SOGGA run on Zr2CuAl (P4/mmm) finished: B_0 = 120 GPa
PET-OMat-S (machine-learned potential) run on ordered Mg0.25Zn0.75S0.25Se0.75 (P3m1) finished: B_0 = 55 GPa
PET-MAD-S 1.6+D3(BJ) (machine-learned potential) run on Fr3HI2 (P-3m1) finished: B_0 = 8 GPa
MACE-MPA-0 (machine-learned potential) run on Li4MgP2 (R-3m) finished: B_0 = 36 GPa
PET-OMAD-S (machine-learned potential) run on RbCdBiBr6 (P312) finished: B_0 = 11 GPa
HSE06 run on HfTi2N2 (Immm) finished: B_0 = 217 GPa
r2SCAN run on Cd3SbCl3 (Pm) finished: B_0 = 15 GPa
r2SCAN run on CrRh (Amm2) finished: B_0 = 277 GPa
r2SCAN run on L12 HfPt3 (Pm-3m) finished: B_0 = 251 GPa
PET-OMat-S (machine-learned potential) run on YCrB4 (Cmmm) finished: B_0 = 208 GPa
r2SCAN run on ZrCu6Al (P4/mmm), on the lattice of ZrPt6Al finished: B_0 = 64 GPa
r2SCAN run on Ag5Zn2 (I4/mmm) finished: B_0 = 103 GPa